Calculated properties

| Compound | Space group | System | Method | Result |
|---|---|---|---|---|
| intermetallic Ni7Cu2 | P-31m | at 8 gigapascals | PBEsol | volume 10 Å3/atom |
| barium chromium oxide (BaCr2O5) | Pmmn | under uniaxial strain of +1.5% in the [001] direction | HISS | theoretical band-gap energy 3.9 eV |